Calculated properties

- WSiO4 (Pmmm), Pmm2 order with 50% unlike pairs: vdW-DF (remark: doubtful: it includes the strain energy of another functional's geometry) configurational energy (I41md ordering taken as zero) -19.72 meV atom⁻¹
- GeSnC (Imma): r2SCAN+SOC (remark: doubtful: it includes the strain energy of another functional's geometry) configurational energy (I41md ordering taken as zero) -194.3 meV atom⁻¹